YTa2Co9 (R-3m)
functional: r²SCAN
mean Bader basin volume (Y): 13.5 Å³
mean Bader basin volume (Ta): 15.1 Å³
mean Bader basin volume (Co): 12.7 Å³

SrScMg4 (F-43m)
functional: r²SCAN
mean Bader basin volume (Sr): 22.4 Å³
mean Bader basin volume (Sc): 23.6 Å³
mean Bader basin volume (Mg): 27.2 Å³

BaIr3Zn2 (P6/mmm)
functional: r²SCAN
mean Bader basin volume (Ba): 22.1 Å³
mean Bader basin volume (Ir): 20.9 Å³
mean Bader basin volume (Zn): 11.8 Å³

V2Co12P7 (P-6)
functional: r²SCAN
mean Bader basin volume (V): 10.3 Å³
mean Bader basin volume (Co): 9.9 Å³
mean Bader basin volume (P): 13.2 Å³

moschelite (HgI)
functional: r2SCAN+rVV10
mean Bader basin volume (Hg): 28.9 Å³
mean Bader basin volume (I): 41.4 Å³

Y2Ni4PdAs3 (P-4m2)
functional: r²SCAN
mean Bader basin volume (Y): 14.8 Å³
mean Bader basin volume (Ni): 13.3 Å³
mean Bader basin volume (Pd): 17.8 Å³
mean Bader basin volume (As): 19.1 Å³

Ti4Sb3 (I-43d)
functional: r²SCAN
mean Bader basin volume (Ti): 12.4 Å³
mean Bader basin volume (Sb): 29.2 Å³

CsO2 (C2/m)
functional: r²SCAN
mean Bader basin volume (Cs): 36.0 Å³
mean Bader basin volume (O): 17.1 Å³

BaPd2Zn2 (Fddd)
functional: r²SCAN
mean Bader basin volume (Ba): 27.3 Å³
mean Bader basin volume (Pd): 24.1 Å³
mean Bader basin volume (Zn): 18.2 Å³

BaPb2Sn3Te6 (C2/m)
functional: r2SCAN+rVV10
mean Bader basin volume (Ba): 28.1 Å³
mean Bader basin volume (Pb): 28.6 Å³
mean Bader basin volume (Sn): 26.4 Å³
mean Bader basin volume (Te): 41.7 Å³

Bi2NiGeO6 (R3)
functional: r2SCAN+U
mean Bader basin volume (Bi): 17.3 Å³
mean Bader basin volume (Ni): 8.7 Å³
mean Bader basin volume (Ge): 6.2 Å³
mean Bader basin volume (O): 11.8 Å³

Ho5Ru19P12 (P-62m)
functional: r²SCAN
mean Bader basin volume (Ho): 14.6 Å³
mean Bader basin volume (Ru): 15.4 Å³
mean Bader basin volume (P): 13.6 Å³

K4Sr(CN2)3 (Im-3m)
functional: r²SCAN
mean Bader basin volume (K): 19.1 Å³
mean Bader basin volume (Sr): 17.1 Å³
mean Bader basin volume (C): 8.2 Å³
mean Bader basin volume (N): 19.5 Å³

HfGa2Al (I4/mmm)
functional: r²SCAN
mean Bader basin volume (Hf): 15.8 Å³
mean Bader basin volume (Ga): 18.1 Å³
mean Bader basin volume (Al): 14.8 Å³

BaCa4Rh2 (Ima2)
functional: r²SCAN
mean Bader basin volume (Ba): 37.8 Å³
mean Bader basin volume (Ca): 21.9 Å³
mean Bader basin volume (Rh): 48.5 Å³

ThCu6 (Pnma)
functional: r²SCAN
mean Bader basin volume (Th): 20.9 Å³
mean Bader basin volume (Cu): 13.5 Å³